We ran scalar-relativistic CCSD(T) on an isolated neutral Cl–Y atom pair (most stable electronic state found, E = 0 for the dissociated atoms) (remark: not checked against measurements) and found that its interatomic potential energy U(r) at r = 0.7 Å is 449.7 eV, its interatomic potential energy U(r) at r = 0.8 Å is 294.7 eV, its interatomic potential energy U(r) at r = 0.9 Å is 194.7 eV, its interatomic potential energy U(r) at r = 1 Å is 128.2 eV, its interatomic potential energy U(r) at r = 1.2 Å is 56.99 eV and its interatomic potential energy U(r) at r = 1.3 Å is 37.89 eV.